1. Sr6GaGe (space group Amm2): PBEsol electron-phonon-coupling-weighted log-average phonon energy 7.0 meV, electron–phonon coupling constant times mean square phonon energy 31 meV²
2. CaY2SbPo2 (space group P-3m1): PBEsol electron-phonon-coupling-weighted log-average phonon energy 12.2 meV, electron–phonon coupling constant times mean square phonon energy 40 meV²
3. ZrRhGe (space group P-62m): PBEsol electron-phonon-coupling-weighted log-average phonon energy 12.8 meV, London penetration depth λL in the clean limit 95 nm, superconducting coherence length in the clean limit 33 nm, superconducting gap variation over the Fermi surface 71 %, electron–phonon coupling constant times mean square phonon energy 199 meV²
4. stumpflite (PtSb): PBEsol electron-phonon-coupling-weighted log-average phonon energy 8.2 meV, London penetration depth λL in the clean limit 38 nm, superconducting coherence length in the clean limit 575 nm, superconducting gap variation over the Fermi surface 86 %, electron–phonon coupling constant times mean square phonon energy 63 meV²
5. LiZr2MoIn2 (space group P4/mmm): PBEsol electron-phonon-coupling-weighted log-average phonon energy 12.2 meV, London penetration depth λL in the clean limit 63 nm, superconducting coherence length in the clean limit 55 nm, superconducting gap variation over the Fermi surface 80 %, electron–phonon coupling constant times mean square phonon energy 211 meV², thermodynamic critical field Hc at 0 K 72 mT
6. Hf2PdH2 (space group I4/mmm): PBEsol electron-phonon-coupling-weighted log-average phonon energy 10.3 meV, London penetration depth λL in the clean limit 53 nm, superconducting coherence length in the clean limit 66 nm, superconducting gap variation over the Fermi surface 53 %, electron–phonon coupling constant times mean square phonon energy 1314 meV², thermodynamic critical field Hc at 0 K 71 mT
7. CuS2 (space group Pa-3): PBEsol electron-phonon-coupling-weighted log-average phonon energy 19.1 meV, London penetration depth λL in the clean limit 55 nm, superconducting coherence length in the clean limit 310 nm, superconducting gap variation over the Fermi surface 28 %, electron–phonon coupling constant times mean square phonon energy 293 meV²
8. ThSbSe (space group P4/nmm): PBEsol electron-phonon-coupling-weighted log-average phonon energy 11.5 meV, electron–phonon coupling constant times mean square phonon energy 47 meV²
9. Hf3Si2 (space group P4/mbm): PBEsol electron-phonon-coupling-weighted log-average phonon energy 17.4 meV, London penetration depth λL in the clean limit 61 nm, superconducting coherence length in the clean limit 1696 nm, electron–phonon coupling constant times mean square phonon energy 211 meV²
10. BaPdH2 (space group P4/mmm): PBEsol electron-phonon-coupling-weighted log-average phonon energy 34.1 meV, London penetration depth λL in the clean limit 46 nm, superconducting coherence length in the clean limit 3196 nm, superconducting gap variation over the Fermi surface 166 %, electron–phonon coupling constant times mean square phonon energy 1508 meV²
11. LiHg5 (space group P-62m): PBEsol electron-phonon-coupling-weighted log-average phonon energy 3.5 meV, London penetration depth λL in the clean limit 54 nm, superconducting coherence length in the clean limit 235 nm, superconducting gap variation over the Fermi surface 33 %, electron–phonon coupling constant times mean square phonon energy 39 meV²
12. YAl (space group Pm-3m): PBEsol electron-phonon-coupling-weighted log-average phonon energy 14.4 meV, electron–phonon coupling constant times mean square phonon energy 76 meV²
13. LaAc3Ni2Pd2 (space group Pmm2): PBEsol electron-phonon-coupling-weighted log-average phonon energy 7.6 meV, London penetration depth λL in the clean limit 57 nm, superconducting coherence length in the clean limit 963 nm, electron–phonon coupling constant times mean square phonon energy 39 meV²
14. Hf4CN3 (space group Pm-3m): PBEsol electron-phonon-coupling-weighted log-average phonon energy 28.3 meV, London penetration depth λL in the clean limit 33 nm, superconducting coherence length in the clean limit 269 nm, superconducting gap variation over the Fermi surface 47 %, electron–phonon coupling constant times mean square phonon energy 1034 meV²
15. Ti2CN (space group I41/amd): PBEsol electron-phonon-coupling-weighted log-average phonon energy 45.1 meV, London penetration depth λL in the clean limit 42 nm, superconducting coherence length in the clean limit 857 nm, electron–phonon coupling constant times mean square phonon energy 1134 meV²
16. Rh2PbBi (space group P-6m2): PBEsol electron-phonon-coupling-weighted log-average phonon energy 9.6 meV, electron–phonon coupling constant times mean square phonon energy 56 meV²
17. Ca4Cu3H12 (space group Im-3m): PBEsol electron-phonon-coupling-weighted log-average phonon energy 52.4 meV, London penetration depth λL in the clean limit 69 nm, superconducting coherence length in the clean limit 1228 nm, electron–phonon coupling constant times mean square phonon energy 2323 meV²
18. BaYTe2 (space group P63/mmc): PBEsol electron-phonon-coupling-weighted log-average phonon energy 10.8 meV, electron–phonon coupling constant times mean square phonon energy 45 meV²
19. Ti3Ta2Mo2Zn (space group P4/mmm): PBEsol electron-phonon-coupling-weighted log-average phonon energy 14.7 meV, London penetration depth λL in the clean limit 58 nm, superconducting coherence length in the clean limit 22 nm, superconducting gap variation over the Fermi surface 57 %, electron–phonon coupling constant times mean square phonon energy 348 meV²
20. CaIrSi3 (space group I4mm): PBEsol electron-phonon-coupling-weighted log-average phonon energy 19.6 meV, London penetration depth λL in the clean limit 55 nm, superconducting coherence length in the clean limit 241 nm, superconducting gap variation over the Fermi surface 39 %, electron–phonon coupling constant times mean square phonon energy 370 meV²
21. Li2CuGe (space group F-43m): PBEsol electron-phonon-coupling-weighted log-average phonon energy 19.5 meV, electron–phonon coupling constant times mean square phonon energy 232 meV²
22. TiTaRu2 (space group Fm-3m): r2SCAN electron-phonon-coupling-weighted log-average phonon energy 17.0 meV, λL (clean limit, r2SCAN) 53 nm, clean-limit coherence length (r2SCAN) 51 nm, Fermi-surface variation of the superconducting energy gap Δ calculated with r2SCAN 58 %, λ⟨ω²⟩ (r2SCAN) 267 meV²
23. La3NiPt4 (space group P-6): PBEsol electron-phonon-coupling-weighted log-average phonon energy 9.7 meV, electron–phonon coupling constant times mean square phonon energy 39 meV²
24. La3Ga (space group Pm-3m): PBEsol electron-phonon-coupling-weighted log-average phonon energy 6.7 meV, London penetration depth λL in the clean limit 75 nm, superconducting coherence length in the clean limit 12 nm, superconducting gap variation over the Fermi surface 19 %, electron–phonon coupling constant times mean square phonon energy 115 meV², clean-limit depairing current density 149 MA/cm²
25. In3Pb4 (space group R-3m): PBEsol electron-phonon-coupling-weighted log-average phonon energy 5.2 meV, London penetration depth λL in the clean limit 36 nm, superconducting coherence length in the clean limit 204 nm, superconducting gap variation over the Fermi surface 30 %, electron–phonon coupling constant times mean square phonon energy 42 meV²
26. LiZr2PTe2 (space group R-3m): PBEsol electron-phonon-coupling-weighted log-average phonon energy 15.2 meV, electron–phonon coupling constant times mean square phonon energy 136 meV²
27. PaN2 (space group Fm-3m): PBEsol electron-phonon-coupling-weighted log-average phonon energy 30.3 meV, London penetration depth λL in the clean limit 53 nm, superconducting coherence length in the clean limit 287 nm, superconducting gap variation over the Fermi surface 76 %, electron–phonon coupling constant times mean square phonon energy 745 meV², thermodynamic critical field Hc at 0 K 17 mT
28. TiCuH (space group P4/mmm): PBEsol electron-phonon-coupling-weighted log-average phonon energy 21.3 meV, London penetration depth λL in the clean limit 41 nm, superconducting coherence length in the clean limit 2280 nm, electron–phonon coupling constant times mean square phonon energy 467 meV²
29. BaPdHg (space group P63/mmc): PBEsol electron-phonon-coupling-weighted log-average phonon energy 5.0 meV, electron–phonon coupling constant times mean square phonon energy 17 meV²
30. LiSr2PdH6 (space group P4/mmm): PBEsol electron-phonon-coupling-weighted log-average phonon energy 48.1 meV, London penetration depth λL in the clean limit 73 nm, superconducting coherence length in the clean limit 285 nm, superconducting gap variation over the Fermi surface 45 %, electron–phonon coupling constant times mean square phonon energy 3054 meV²
31. AgCu2AsTe4 (space group I-42m): PBEsol electron-phonon-coupling-weighted log-average phonon energy 7.3 meV, electron–phonon coupling constant times mean square phonon energy 26 meV²
32. La2Al (space group I4/mcm): PBEsol electron-phonon-coupling-weighted log-average phonon energy 6.7 meV, London penetration depth λL in the clean limit 80 nm, superconducting coherence length in the clean limit 38 nm, superconducting gap variation over the Fermi surface 42 %, electron–phonon coupling constant times mean square phonon energy 93 meV²